Relaxed structures from a DFT study of an adlayer of chd on Rh(100)

They can include metastable forms and reference structures, such as a clean host or a free molecule. Learned potentials proposed many of the starting structures, and made any amorphous part.

A slab (C36H48Rh125), relaxed in rev-vdW-DF2 with the first 75 atoms held:
209
Lattice="13.4753 0 0 0 13.4753 0 0 0 25" pbc="T T F"
Rh 0 0 6
Rh 2.695 0 6
Rh 5.39 0 6
Rh 8.085 0 6
Rh 10.78 0 6
Rh 0 2.695 6
Rh 2.695 2.695 6
Rh 5.39 2.695 6
Rh 8.085 2.695 6
Rh 10.78 2.695 6
Rh 0 5.39 6
Rh 2.695 5.39 6
Rh 5.39 5.39 6
Rh 8.085 5.39 6
Rh 10.78 5.39 6
Rh 0 8.085 6
Rh 2.695 8.085 6
Rh 5.39 8.085 6
Rh 8.085 8.085 6
Rh 10.78 8.085 6
Rh 0 10.78 6
Rh 2.695 10.78 6
Rh 5.39 10.78 6
Rh 8.085 10.78 6
Rh 10.78 10.78 6
Rh 1.348 1.348 7.906
Rh 4.043 1.348 7.906
Rh 6.738 1.348 7.906
Rh 9.433 1.348 7.906
Rh 12.128 1.348 7.906
Rh 1.348 4.043 7.906
Rh 4.043 4.043 7.906
Rh 6.738 4.043 7.906
Rh 9.433 4.043 7.906
Rh 12.128 4.043 7.906
Rh 1.348 6.738 7.906
Rh 4.043 6.738 7.906
Rh 6.738 6.738 7.906
Rh 9.433 6.738 7.906
Rh 12.128 6.738 7.906
Rh 1.348 9.433 7.906
Rh 4.043 9.433 7.906
Rh 6.738 9.433 7.906
Rh 9.433 9.433 7.906
Rh 12.128 9.433 7.906
Rh 1.348 12.128 7.906
Rh 4.043 12.128 7.906
Rh 6.738 12.128 7.906
Rh 9.433 12.128 7.906
Rh 12.128 12.128 7.906
Rh 0 0 9.811
Rh 2.695 0 9.811
Rh 5.39 0 9.811
Rh 8.085 0 9.811
Rh 10.78 0 9.811
Rh 0 2.695 9.811
Rh 2.695 2.695 9.811
Rh 5.39 2.695 9.811
Rh 8.085 2.695 9.811
Rh 10.78 2.695 9.811
Rh 0 5.39 9.811
Rh 2.695 5.39 9.811
Rh 5.39 5.39 9.811
Rh 8.085 5.39 9.811
Rh 10.78 5.39 9.811
Rh 0 8.085 9.811
Rh 2.695 8.085 9.811
Rh 5.39 8.085 9.811
Rh 8.085 8.085 9.811
Rh 10.78 8.085 9.811
Rh 0 10.78 9.811
Rh 2.695 10.78 9.811
Rh 5.39 10.78 9.811
Rh 8.085 10.78 9.811
Rh 10.78 10.78 9.811
Rh 4.043 1.35 11.736
Rh 1.342 1.362 11.717
Rh 6.737 1.368 11.737
Rh 9.434 1.361 11.727
Rh 12.139 1.359 11.712
Rh 1.368 4.032 11.729
Rh 12.121 4.039 11.735
Rh 9.41 4.05 11.749
Rh 1.345 6.727 11.72
Rh 4.045 6.732 11.721
Rh 6.744 6.739 11.746
Rh 12.128 6.713 11.743
Rh 1.34 9.434 11.71
Rh 4.034 9.442 11.7
Rh 6.742 9.438 11.729
Rh 9.449 9.444 11.745
Rh 12.134 9.424 11.716
Rh 1.346 12.13 11.737
Rh 4.027 12.134 11.744
Rh 6.71 12.127 11.726
Rh 9.42 12.118 11.706
Rh 12.123 12.133 11.714
Rh 4.058 4.026 11.755
Rh 6.747 4.031 11.778
Rh 9.445 6.713 11.76
Rh 10.775 0.006 13.496
Rh 10.79 2.693 13.538
Rh 2.705 5.402 13.529
Rh 0.016 8.093 13.519
Rh 10.786 8.092 13.54
Rh 8.081 10.783 13.544
Rh 2.656 13.457 13.547
Rh 0.018 2.657 13.551
Rh 5.382 5.397 13.552
Rh 2.7 8.115 13.574
Rh 5.346 8.136 13.572
Rh 8.085 8.106 13.611
Rh 2.651 10.757 13.605
Rh 5.369 10.78 13.597
Rh 10.761 10.771 13.593
Rh 13.433 10.76 13.606
Rh 5.397 13.449 13.556
Rh 8.078 13.442 13.554
Rh 13.444 13.474 13.606
Rh 2.661 2.721 13.703
Rh 5.433 2.748 13.726
Rh 8.134 2.657 13.697
Rh 0.056 5.444 13.666
Rh 8.063 5.412 13.669
Rh 10.765 5.401 13.721
H 10.013 1.504 15.146
H 11.338 11.707 15.12
C 4.767 1.521 15.422
C 13.004 4.282 15.436
H 6.411 6.289 15.397
C 12.463 11.4 15.351
C 3.306 1.566 15.477
C 8.931 1.727 15.48
C 11.556 4.367 15.546
H 11.655 7.631 15.52
C 3.213 8.801 15.547
C 4.681 8.812 15.523
C 13.211 12.699 15.528
C 8.19 0.424 15.555
H 5.221 0.508 15.557
H 13.435 3.265 15.567
C 7.52 6.2 15.583
H 9.286 7.386 15.646
C 8.193 7.542 15.617
C 2.533 10.105 15.638
C 5.33 10.138 15.613
H 2.774 0.613 15.665
H 3.363 4.812 15.655
H 7.146 0.629 15.843
C 2.627 2.777 15.83
H 11.03 3.436 15.788
C 0.324 5.434 15.762
C 10.924 5.608 15.844
H 1.459 9.995 15.846
H 6.41 10.064 15.791
H 0.779 12.438 15.789
C 5.519 2.669 15.851
H 1.374 5.254 15.989
H 5.154 7.963 16.044
H 6.56 2.49 16.134
H 2.743 7.939 16.054
H 1.609 2.642 16.205
H 9.915 5.533 16.248
C 11.714 6.816 16.297
H 2.811 12.158 16.26
C 3.376 3.966 16.392
H 9.813 12.743 16.419
H 11.593 0.288 16.517
H 0.306 7.464 16.485
H 5.134 12.113 16.474
C 13.19 6.537 16.591
H 12.157 9.55 16.566
C 12.413 10.613 16.606
C 4.697 11.11 16.599
C 3.163 11.155 16.55
H 8.229 11.967 16.571
C 8.745 12.943 16.595
C 12.659 0.058 16.676
C 4.833 3.679 16.737
H 13.182 1.025 16.77
C 9.023 2.361 16.818
H 5.392 4.624 16.769
C 7.714 5.451 16.84
H 8.329 9.345 16.844
H 9.314 3.408 16.915
H 7.47 4.388 16.871
C 7.86 8.347 16.866
H 6.778 8.483 16.991
H 11.231 7.251 17.189
H 2.851 4.343 17.288
H 5.015 10.772 17.608
H 2.754 10.984 17.567
H 13.287 6.227 17.653
H 4.885 3.264 17.766
C 12.6 11.226 17.794
C 8.838 1.63 17.941
C 8.543 0.153 17.969
C 8.114 6.069 17.974
C 12.85 12.702 17.97
C 8.383 7.544 18.082
H 9.469 7.719 18.205
H 0.408 12.844 18.344
H 7.5 13.471 18.307
H 12.549 10.628 18.71
H 9.174 13.143 18.736
H 12.196 13.09 18.772
H 8.941 2.129 18.911
H 8.22 5.475 18.889
H 7.925 7.932 19.01

A slab (C36H48Rh125), relaxed in rev-vdW-DF2 with the first 75 atoms held:
209
Lattice="13.4753 0 0 0 13.4753 0 0 0 25" pbc="T T F"
Rh 0 0 6
Rh 2.695 0 6
Rh 5.39 0 6
Rh 8.085 0 6
Rh 10.78 0 6
Rh 0 2.695 6
Rh 2.695 2.695 6
Rh 5.39 2.695 6
Rh 8.085 2.695 6
Rh 10.78 2.695 6
Rh 0 5.39 6
Rh 2.695 5.39 6
Rh 5.39 5.39 6
Rh 8.085 5.39 6
Rh 10.78 5.39 6
Rh 0 8.085 6
Rh 2.695 8.085 6
Rh 5.39 8.085 6
Rh 8.085 8.085 6
Rh 10.78 8.085 6
Rh 0 10.78 6
Rh 2.695 10.78 6
Rh 5.39 10.78 6
Rh 8.085 10.78 6
Rh 10.78 10.78 6
Rh 1.348 1.348 7.906
Rh 4.043 1.348 7.906
Rh 6.738 1.348 7.906
Rh 9.433 1.348 7.906
Rh 12.128 1.348 7.906
Rh 1.348 4.043 7.906
Rh 4.043 4.043 7.906
Rh 6.738 4.043 7.906
Rh 9.433 4.043 7.906
Rh 12.128 4.043 7.906
Rh 1.348 6.738 7.906
Rh 4.043 6.738 7.906
Rh 6.738 6.738 7.906
Rh 9.433 6.738 7.906
Rh 12.128 6.738 7.906
Rh 1.348 9.433 7.906
Rh 4.043 9.433 7.906
Rh 6.738 9.433 7.906
Rh 9.433 9.433 7.906
Rh 12.128 9.433 7.906
Rh 1.348 12.128 7.906
Rh 4.043 12.128 7.906
Rh 6.738 12.128 7.906
Rh 9.433 12.128 7.906
Rh 12.128 12.128 7.906
Rh 0 0 9.811
Rh 2.695 0 9.811
Rh 5.39 0 9.811
Rh 8.085 0 9.811
Rh 10.78 0 9.811
Rh 0 2.695 9.811
Rh 2.695 2.695 9.811
Rh 5.39 2.695 9.811
Rh 8.085 2.695 9.811
Rh 10.78 2.695 9.811
Rh 0 5.39 9.811
Rh 2.695 5.39 9.811
Rh 5.39 5.39 9.811
Rh 8.085 5.39 9.811
Rh 10.78 5.39 9.811
Rh 0 8.085 9.811
Rh 2.695 8.085 9.811
Rh 5.39 8.085 9.811
Rh 8.085 8.085 9.811
Rh 10.78 8.085 9.811
Rh 0 10.78 9.811
Rh 2.695 10.78 9.811
Rh 5.39 10.78 9.811
Rh 8.085 10.78 9.811
Rh 10.78 10.78 9.811
Rh 1.35 1.348 11.748
Rh 4.037 1.345 11.736
Rh 9.435 1.336 11.724
Rh 12.145 1.33 11.724
Rh 6.728 1.351 11.721
Rh 1.355 4.023 11.741
Rh 4.056 4.042 11.732
Rh 6.761 4.05 11.748
Rh 9.444 4.036 11.71
Rh 12.122 4.025 11.729
Rh 1.349 6.737 11.73
Rh 4.046 6.738 11.749
Rh 6.722 6.734 11.732
Rh 9.432 6.741 11.717
Rh 12.126 6.732 11.731
Rh 1.34 9.447 11.743
Rh 4.019 9.447 11.744
Rh 6.729 9.425 11.718
Rh 9.436 9.441 11.716
Rh 12.133 9.443 11.727
Rh 1.343 12.131 11.732
Rh 4.037 12.128 11.714
Rh 6.745 12.143 11.729
Rh 12.107 12.136 11.733
Rh 9.42 12.135 11.751
Rh 8.1 2.721 13.537
Rh 10.811 2.704 13.539
Rh 2.693 8.078 13.546
Rh 8.082 8.108 13.513
Rh 13.459 8.073 13.532
Rh 10.773 10.756 13.537
Rh 5.383 13.456 13.522
Rh 2.721 0.021 13.557
Rh 13.468 0.038 13.564
Rh 2.745 2.704 13.636
Rh 13.45 2.705 13.637
Rh 2.674 5.399 13.555
Rh 5.394 5.368 13.627
Rh 8.075 5.384 13.565
Rh 10.733 5.374 13.63
Rh 13.473 5.383 13.595
Rh 5.421 8.101 13.633
Rh 10.751 8.092 13.614
Rh 5.383 10.786 13.584
Rh 8.078 10.782 13.556
Rh 5.423 2.675 13.664
Rh 13.423 10.735 13.677
Rh 2.712 10.759 13.686
Rh 8.029 13.434 13.711
Rh 10.811 13.427 13.683
H 8.679 6.381 15.194
H 7.15 10.243 15.342
C 10.145 1.135 15.422
C 8.689 1.234 15.358
H 11.909 4.834 15.411
H 2.455 5.028 15.433
C 9.768 6.037 15.39
C 0.545 11.975 15.4
H 8.296 2.277 15.49
C 13.024 4.79 15.546
C 6.01 10.241 15.483
C 1.998 11.869 15.489
H 0.125 13.004 15.546
H 10.693 2.084 15.592
C 13.444 3.361 15.635
C 10.559 7.311 15.553
H 1.838 8.591 15.59
C 5.548 8.818 15.596
C 4.66 2.489 15.725
C 3.29 2.972 15.716
H 1.054 3.325 15.747
C 5.764 3.39 15.678
C 5.533 4.84 15.68
H 11.637 7.087 15.688
H 9.935 11.391 15.668
H 2.567 12.796 15.707
C 7.888 0.135 15.827
H 4.464 8.806 15.821
C 2.609 10.616 15.807
C 13.213 10.843 15.776
C 10.783 13.388 15.806
H 4.826 1.449 16.023
H 6.735 3.034 16.027
H 6.44 5.393 15.968
H 12.167 11.053 16.013
H 6.851 0.377 16.091
H 11.803 0.012 16.185
H 2.589 2.248 16.156
C 3.074 4.409 16.173
H 3.627 10.681 16.186
C 1.81 9.439 16.328
C 9.979 12.244 16.392
C 4.325 5.208 16.527
H 4.098 6.283 16.469
H 9.172 4.285 16.566
H 7.372 8.282 16.606
H 13.201 8.857 16.601
C 0.346 9.767 16.643
C 9.716 5.237 16.689
H 13.461 6.657 16.716
C 10.115 8.128 16.709
C 6.287 8.155 16.742
C 5.71 11.003 16.724
H 5.597 12.092 16.693
C 13.397 5.564 16.755
H 6.085 7.081 16.827
H 10.422 9.178 16.774
C 8.549 12.626 16.765
H 13.089 1.626 16.939
C 12.862 2.704 16.88
H 11.767 2.817 16.923
H 7.943 11.72 16.886
H 2.38 4.425 17.028
H 10.739 4.999 17.023
H 2.31 9.041 17.23
H 10.498 11.851 17.286
H 4.593 4.99 17.584
H 7.936 6.035 17.669
C 9.44 7.559 17.728
H 0.283 10.132 17.69
C 9.036 6.109 17.773
H 8.56 13.116 17.762
C 0.115 4.925 17.928
C 5.628 10.344 17.899
C 5.83 8.86 18.046
C 0.002 3.433 18.104
H 1.007 3.014 18.311
H 4.881 8.404 18.394
H 9.164 8.172 18.593
H 0.363 5.51 18.821
H 9.26 5.696 18.773
H 5.415 10.908 18.814
H 6.557 8.666 18.857
H 12.884 3.212 19.01

A slab (C36H48Rh125), relaxed in rev-vdW-DF2 with the first 75 atoms held:
209
Lattice="13.4753 0 0 0 13.4753 0 0 0 25" pbc="T T F"
Rh 0 0 6
Rh 2.695 0 6
Rh 5.39 0 6
Rh 8.085 0 6
Rh 10.78 0 6
Rh 0 2.695 6
Rh 2.695 2.695 6
Rh 5.39 2.695 6
Rh 8.085 2.695 6
Rh 10.78 2.695 6
Rh 0 5.39 6
Rh 2.695 5.39 6
Rh 5.39 5.39 6
Rh 8.085 5.39 6
Rh 10.78 5.39 6
Rh 0 8.085 6
Rh 2.695 8.085 6
Rh 5.39 8.085 6
Rh 8.085 8.085 6
Rh 10.78 8.085 6
Rh 0 10.78 6
Rh 2.695 10.78 6
Rh 5.39 10.78 6
Rh 8.085 10.78 6
Rh 10.78 10.78 6
Rh 1.348 1.348 7.906
Rh 4.043 1.348 7.906
Rh 6.738 1.348 7.906
Rh 9.433 1.348 7.906
Rh 12.128 1.348 7.906
Rh 1.348 4.043 7.906
Rh 4.043 4.043 7.906
Rh 6.738 4.043 7.906
Rh 9.433 4.043 7.906
Rh 12.128 4.043 7.906
Rh 1.348 6.738 7.906
Rh 4.043 6.738 7.906
Rh 6.738 6.738 7.906
Rh 9.433 6.738 7.906
Rh 12.128 6.738 7.906
Rh 1.348 9.433 7.906
Rh 4.043 9.433 7.906
Rh 6.738 9.433 7.906
Rh 9.433 9.433 7.906
Rh 12.128 9.433 7.906
Rh 1.348 12.128 7.906
Rh 4.043 12.128 7.906
Rh 6.738 12.128 7.906
Rh 9.433 12.128 7.906
Rh 12.128 12.128 7.906
Rh 0 0 9.811
Rh 2.695 0 9.811
Rh 5.39 0 9.811
Rh 8.085 0 9.811
Rh 10.78 0 9.811
Rh 0 2.695 9.811
Rh 2.695 2.695 9.811
Rh 5.39 2.695 9.811
Rh 8.085 2.695 9.811
Rh 10.78 2.695 9.811
Rh 0 5.39 9.811
Rh 2.695 5.39 9.811
Rh 5.39 5.39 9.811
Rh 8.085 5.39 9.811
Rh 10.78 5.39 9.811
Rh 0 8.085 9.811
Rh 2.695 8.085 9.811
Rh 5.39 8.085 9.811
Rh 8.085 8.085 9.811
Rh 10.78 8.085 9.811
Rh 0 10.78 9.811
Rh 2.695 10.78 9.811
Rh 5.39 10.78 9.811
Rh 8.085 10.78 9.811
Rh 10.78 10.78 9.811
Rh 4.033 1.348 11.749
Rh 9.433 1.34 11.725
Rh 12.144 1.341 11.74
Rh 6.722 1.353 11.723
Rh 1.353 4.02 11.741
Rh 4.053 4.038 11.732
Rh 9.441 4.038 11.712
Rh 12.119 4.026 11.73
Rh 6.758 4.051 11.748
Rh 1.351 6.737 11.725
Rh 4.05 6.73 11.747
Rh 6.722 6.735 11.735
Rh 9.433 6.742 11.721
Rh 12.124 6.736 11.733
Rh 1.344 9.429 11.74
Rh 4.04 9.426 11.733
Rh 6.736 9.423 11.718
Rh 9.437 9.443 11.72
Rh 12.126 9.435 11.729
Rh 1.34 12.131 11.707
Rh 4.044 12.136 11.71
Rh 6.747 12.146 11.728
Rh 9.421 12.139 11.75
Rh 12.104 12.146 11.738
Rh 1.35 1.354 11.764
Rh 8.092 2.727 13.538
Rh 10.803 2.713 13.547
Rh 2.688 8.075 13.548
Rh 8.079 8.108 13.517
Rh 13.474 8.082 13.547
Rh 10.777 10.764 13.544
Rh 5.383 13.455 13.527
Rh 2.736 2.716 13.634
Rh 2.676 5.4 13.554
Rh 5.391 5.365 13.631
Rh 8.071 5.385 13.566
Rh 10.728 5.381 13.643
Rh 13.472 5.388 13.581
Rh 5.41 8.098 13.636
Rh 10.753 8.1 13.614
Rh 2.713 10.79 13.563
Rh 5.397 10.788 13.579
Rh 8.082 10.784 13.557
Rh 13.454 10.783 13.589
Rh 0.033 13.435 13.591
Rh 2.68 13.423 13.606
Rh 5.417 2.674 13.666
Rh 13.44 2.721 13.657
Rh 8.03 13.437 13.709
Rh 10.806 13.44 13.676
H 8.662 6.403 15.183
C 10.123 1.171 15.41
C 8.667 1.25 15.352
H 11.893 4.922 15.398
H 2.422 5.039 15.432
C 9.752 6.066 15.393
H 7.158 10.211 15.357
H 8.258 2.286 15.491
C 13.01 4.861 15.535
C 6.02 10.251 15.486
C 0.619 12.666 15.539
H 10.661 2.127 15.585
C 10.533 7.346 15.556
C 5.495 8.849 15.591
C 2.706 11.279 15.618
C 13.389 11.368 15.622
C 2.083 12.607 15.559
C 4.612 2.487 15.723
C 3.247 2.98 15.716
C 5.724 3.38 15.686
C 13.393 3.422 15.65
C 5.503 4.832 15.687
H 11.61 7.136 15.71
H 9.972 11.424 15.661
C 7.885 0.138 15.823
H 0.999 3.356 15.787
H 4.409 8.893 15.801
H 2.206 9.177 15.845
H 12.318 11.482 15.816
C 10.778 13.436 15.798
H 3.766 11.346 15.873
H 4.771 1.444 16.015
H 6.688 3.015 16.045
H 6.412 5.379 15.981
H 0.193 0.055 16.076
H 6.845 0.365 16.088
H 2.601 13.427 16.087
H 11.796 0.078 16.168
H 2.535 2.262 16.15
C 3.038 4.417 16.172
C 2.024 10.14 16.371
C 9.998 12.278 16.386
C 4.293 5.208 16.527
H 4.068 6.283 16.465
H 13.452 9.385 16.481
H 9.164 4.32 16.584
H 7.278 8.265 16.642
C 0.52 10.341 16.564
C 9.692 5.282 16.701
C 13.394 5.656 16.726
H 0.024 6.745 16.657
C 10.065 8.175 16.694
C 5.725 11.019 16.725
H 5.673 12.112 16.7
H 5.962 7.091 16.826
C 6.188 8.159 16.751
H 10.373 9.224 16.753
C 8.561 12.635 16.758
C 12.761 2.819 16.899
H 11.671 2.976 16.914
H 7.969 11.718 16.873
H 12.941 1.736 16.998
H 2.343 4.436 17.027
H 10.714 5.067 17.051
H 10.528 11.893 17.275
H 2.529 10.036 17.352
H 4.555 4.993 17.586
H 7.885 6.072 17.638
H 0.335 10.713 17.594
C 9.375 7.613 17.706
C 8.983 6.159 17.762
H 8.563 13.12 17.758
C 0.075 5.036 17.915
C 5.579 10.363 17.895
C 5.713 8.871 18.043
C 13.379 3.553 18.119
H 0.889 3.102 18.353
H 4.735 8.453 18.352
H 9.082 8.232 18.561
H 0.335 5.63 18.799
H 9.193 5.761 18.77
H 5.374 10.935 18.806
H 6.402 8.645 18.879
H 12.761 3.372 19.017

A slab (C36H48Rh125), relaxed in rev-vdW-DF2 with the first 75 atoms held:
209
Lattice="13.4753 0 0 0 13.4753 0 0 0 25" pbc="T T F"
Rh 0 0 6
Rh 2.695 0 6
Rh 5.39 0 6
Rh 8.085 0 6
Rh 10.78 0 6
Rh 0 2.695 6
Rh 2.695 2.695 6
Rh 5.39 2.695 6
Rh 8.085 2.695 6
Rh 10.78 2.695 6
Rh 0 5.39 6
Rh 2.695 5.39 6
Rh 5.39 5.39 6
Rh 8.085 5.39 6
Rh 10.78 5.39 6
Rh 0 8.085 6
Rh 2.695 8.085 6
Rh 5.39 8.085 6
Rh 8.085 8.085 6
Rh 10.78 8.085 6
Rh 0 10.78 6
Rh 2.695 10.78 6
Rh 5.39 10.78 6
Rh 8.085 10.78 6
Rh 10.78 10.78 6
Rh 1.348 1.348 7.906
Rh 4.043 1.348 7.906
Rh 6.738 1.348 7.906
Rh 9.433 1.348 7.906
Rh 12.128 1.348 7.906
Rh 1.348 4.043 7.906
Rh 4.043 4.043 7.906
Rh 6.738 4.043 7.906
Rh 9.433 4.043 7.906
Rh 12.128 4.043 7.906
Rh 1.348 6.738 7.906
Rh 4.043 6.738 7.906
Rh 6.738 6.738 7.906
Rh 9.433 6.738 7.906
Rh 12.128 6.738 7.906
Rh 1.348 9.433 7.906
Rh 4.043 9.433 7.906
Rh 6.738 9.433 7.906
Rh 9.433 9.433 7.906
Rh 12.128 9.433 7.906
Rh 1.348 12.128 7.906
Rh 4.043 12.128 7.906
Rh 6.738 12.128 7.906
Rh 9.433 12.128 7.906
Rh 12.128 12.128 7.906
Rh 0 0 9.811
Rh 2.695 0 9.811
Rh 5.39 0 9.811
Rh 8.085 0 9.811
Rh 10.78 0 9.811
Rh 0 2.695 9.811
Rh 2.695 2.695 9.811
Rh 5.39 2.695 9.811
Rh 8.085 2.695 9.811
Rh 10.78 2.695 9.811
Rh 0 5.39 9.811
Rh 2.695 5.39 9.811
Rh 5.39 5.39 9.811
Rh 8.085 5.39 9.811
Rh 10.78 5.39 9.811
Rh 0 8.085 9.811
Rh 2.695 8.085 9.811
Rh 5.39 8.085 9.811
Rh 8.085 8.085 9.811
Rh 10.78 8.085 9.811
Rh 0 10.78 9.811
Rh 2.695 10.78 9.811
Rh 5.39 10.78 9.811
Rh 8.085 10.78 9.811
Rh 10.78 10.78 9.811
Rh 1.332 1.345 11.695
Rh 4.064 1.337 11.722
Rh 12.12 1.355 11.727
Rh 1.346 4.039 11.722
Rh 4.056 4.027 11.747
Rh 9.401 4.048 11.749
Rh 12.12 4.048 11.718
Rh 1.352 6.738 11.742
Rh 4.056 6.716 11.726
Rh 6.722 6.749 11.739
Rh 9.426 6.743 11.714
Rh 12.131 6.735 11.711
Rh 1.354 9.427 11.744
Rh 4.044 9.422 11.735
Rh 6.723 9.436 11.746
Rh 9.425 9.436 11.717
Rh 12.14 9.43 11.695
Rh 1.375 12.124 11.745
Rh 4.06 12.114 11.717
Rh 6.737 12.127 11.738
Rh 9.437 12.139 11.738
Rh 12.136 12.132 11.719
Rh 6.751 1.359 11.762
Rh 9.408 1.369 11.758
Rh 6.726 4.023 11.763
Rh 13.467 0.005 13.534
Rh 10.788 2.696 13.538
Rh 10.797 5.416 13.513
Rh 2.683 8.046 13.541
Rh 8.096 8.103 13.527
Rh 10.82 10.75 13.548
Rh 8.088 10.782 13.541
Rh 5.427 13.448 13.533
Rh 2.661 2.654 13.565
Rh 13.457 2.678 13.556
Rh 2.689 5.361 13.605
Rh 5.358 5.388 13.564
Rh 13.459 5.355 13.61
Rh 10.811 8.108 13.576
Rh 13.448 8.066 13.604
Rh 2.663 10.789 13.573
Rh 13.468 10.781 13.595
Rh 2.662 13.441 13.572
Rh 10.802 13.471 13.614
Rh 5.325 2.594 13.694
Rh 8.143 5.461 13.667
Rh 5.415 8.047 13.713
Rh 5.438 10.813 13.703
Rh 8.117 13.468 13.652
Rh 8.079 2.714 13.763
H 3.377 0.357 15.119
C 3.02 1.515 15.255
H 0.84 3.56 15.306
H 10.512 3.804 15.4
C 4.173 10.213 15.386
H 8.908 11.866 15.44
C 0.647 4.666 15.492
C 7.12 5.024 15.518
C 11.477 8.698 15.546
C 4.259 8.753 15.48
C 11.459 10.164 15.509
H 3.148 10.665 15.52
C 10.232 0.12 15.623
H 10.13 1.221 15.612
C 4.364 2.107 15.58
C 1.934 5.441 15.559
H 6.096 5.426 15.642
H 1.661 6.511 15.619
C 12.794 8.047 15.642
H 7.492 8.942 15.648
C 12.773 10.84 15.595
C 8.864 12.98 15.588
C 7.267 3.588 15.657
H 3.323 8.202 15.686
H 12.678 11.923 15.742
C 8.262 5.856 15.756
C 5.491 8.116 15.84
C 5.294 11.007 15.816
H 6.38 3.033 15.935
C 8.535 2.993 15.868
H 4.27 3.172 15.864
H 12.706 6.979 15.874
H 8.073 6.913 15.958
H 10.6 10.626 16.023
H 10.625 8.216 16.056
H 5.077 12.055 16.053
H 1.098 1.038 16.183
C 9.743 3.824 16.23
H 5.39 7.103 16.239
H 1.378 8.432 16.191
H 8.505 1.993 16.296
H 10.319 5.913 16.411
C 6.654 8.916 16.391
C 2.105 1.389 16.47
C 9.419 5.289 16.545
C 0.37 8.715 16.529
H 1.238 10.726 16.548
C 0.251 10.241 16.615
C 5.005 1.342 16.685
H 12.288 4.44 16.733
C 13.326 4.782 16.731
C 6.299 10.36 16.739
C 2.742 5.143 16.814
H 3.702 5.687 16.826
H 7.219 10.955 16.807
H 7.016 13.058 16.82
C 8.089 13.255 16.816
H 12.009 0.227 16.896
H 6.072 1.452 16.888
H 2.976 4.073 16.9
C 10.992 13.277 16.905
H 1.986 2.368 16.961
H 10.26 3.358 17.087
H 11.079 12.195 17.079
H 2.547 12.836 17.111
H 7.059 8.408 17.284
C 2.777 0.394 17.442
C 4.271 0.573 17.521
H 0.263 8.274 17.54
H 9.142 5.366 17.618
H 13.322 10.517 17.612
H 5.845 10.384 17.753
C 8.697 0.195 17.948
C 0.423 5.204 17.88
C 1.876 5.574 18.024
C 10.181 0.411 18.077
H 10.393 1.495 18.149
H 1.965 6.669 18.164
H 4.784 0.05 18.336
H 2.338 0.484 18.452
H 8.092 0.366 18.845
H 13.288 5.252 18.788
H 2.275 5.128 18.953
H 10.532 13.461 19.034
